r²SCAN+D3(BJ) predicts that FrCsTiCl6 (space group F-43m) has a formation energy of -2.20 eV/atom.
r²SCAN+rVV10 gives triclinic SnWS<sub>4</sub> (space group P1, #1) a volume of 21.0 Å³/atom.